Crystal	Functional	Remark	Result
gas-phase reaction In(CF3)Cl2 → InCl2 + CF3	PBE0-D3(BJ)	not checked against measurements	bond dissociation enthalpy at 298 K 211.2 kJ mol⁻¹; ΔrS(298 K, 1 bar) 157 J/(mol K)
the gas-phase reaction TiMe2 → TiMe + Me	r²SCAN-D4//PBE0-D3(BJ)	-	bond dissociation enthalpy at 298 K 248.2 kJ mol⁻¹
gas-phase reaction Si(SiH3)(OMe)3 → Si(SiH3)(OMe)2 + OMe	ωB97M-V//PBE0-D3(BJ)	not checked against measurements	bond dissociation enthalpy at 298 K 490.1 kJ mol⁻¹; reaction Gibbs free energy at 298 K and 1 bar 436 kJ mol⁻¹; reaction Gibbs free energy at 500 K and 1 bar 398 kJ mol⁻¹; reaction Gibbs free energy at 700 K and 1 bar 360 kJ mol⁻¹
gas-phase reaction SBr → S + Br	ωB97M(2)//PBE0-D3(BJ)	not checked against measurements	bond dissociation enthalpy at 298 K 238.1 kJ mol⁻¹